Computed values

rhombohedral cadmium chromium vanadium oxide (CdCr2VO6) [R3], +1% uniaxial strain along [11-20]
functional: DFT (r2SCAN)
unit-cell edge length c: 13.74 Å
crystallographic density D_x: 5.771 g/cm3
longest O bond length in the first coordination shell: 2.155 Å
mean strain normal to the load axis: -0.311 %